Sb₂Te₃ (antimony telluride), Te knock-on, tetradymite structure, site with 6 Sb neighbours, 140 atoms, T = 0 K, r2SCAN+rVV10 lattice, knock-on along [0.09 0.91 -1 -0.23] at 41° to the closest bond direction, path passing 0.9 Å from the Te atom 4.3 Å ahead, one run, E_PKA = 17.2 eV | r2SCAN molecular dynamics | PE at 885.48 fs, referenced to the perfect lattice: 7.66 eV | PE at 1320.48 fs, referenced to the perfect lattice: 6.10 eV
InP (space group F-43m), recoiling In atom, bonded to 4 P, 144-atom cell at 0 K, kicked about 3° off [-1-1-1], 68° from pointing at a bonded neighbour, on a line that passes 2.2 Å from the P atom 4.4 Å ahead, one trajectory after a recoil of 10.9 eV | PBEsol on r2SCAN geometries (remark: not checked against measurements; may be off, as a trajectory didn't conserve energy well) | highest potential energy of any trajectory frame, referenced to the ideal crystal: 8.21 eV
MoS2, recoiling Mo atom, 2H polytype, bonded to 6 S, 150-atom cell at 0 K, at r2SCAN+rVV10's lattice, kicked about 3° off [0001], 48° from pointing at a bonded neighbour, on a line that passes 0.2 Å from the S atom 4.7 Å ahead, one trajectory after a recoil of 15.7 eV | r²SCAN (remark: not checked against measurements) | highest potential energy of any trajectory frame, referenced to the ideal crystal: 12.56 eV
SiC (space group P63mc), recoiling C atom, 4H polytype, on one of the polytype's inequivalent sites, bonded to 4 Si, 192-atom cell at 0 K, kicked along [-1 0.52 0.48 0.73], 45° from pointing at a bonded neighbour, on a line that passes 0.9 Å from the Si atom 4.3 Å ahead, one trajectory after a recoil of 27.1 eV | r²SCAN (remark: not checked against measurements) | highest potential energy of any trajectory frame, referenced to the ideal crystal: 23.03 eV
cubic GaSb (gallium antimonide) (space group No. 216), Sb knock-on, struck atom bonded to 4 Ga, 13.1 eV transferred, single event, 144 atoms per cell, 0 K, initial momentum along [1 0.08 0.09], 55° off the direction to a bonded atom, Ga lying 4.8 Å downrange at a lateral offset of 1.6 Å | r2SCAN molecular dynamics | PE at 866.12 fs, referenced to the perfect lattice: 7.28 eV | PE at 1293.57 fs, referenced to the perfect lattice: 4.08 eV | PE at 1938.57 fs, referenced to the perfect lattice: 3.52 eV